First-principles data

crystal, space group, system, theory, result
trigonal Hf2MoC3, "P-3m1, trigonal", (10-12)-oriented surface, the study of adsorption in HSE06 (starting from r2SCAN's structures), adsorption energy E_ads of O at the HSE06 level -0.121 eV
chalcopyrite ZnSnP2, I-42d, (110) surface, the study of adsorption in HSE06 (starting from r2SCAN+rVV10's structures), adsorption energy E_ads of O at the HSE06 level 0.76 eV; adsorption energy E_ads of S at the HSE06 level 0.05 eV; difference in adsorption energies (O minus S) at the HSE06 level 0.71 eV
CsCl-type NiGa, -, (110)-oriented surface, the study of adsorption in HSE06 (starting from r2SCAN's structures), adsorption energy E_ads of O at the HSE06 level 0.84 eV; adsorption energy E_ads of N at the HSE06 level 1.36 eV; difference in adsorption energies (N minus O) at the HSE06 level 0.52 eV
tetragonal Sc2TiN3, "I4/mmm, tetragonal", (001)-oriented surface, the study of adsorption in HSE06 (starting from r2SCAN's structures), adsorption energy E_ads of O at the HSE06 level 0.184 eV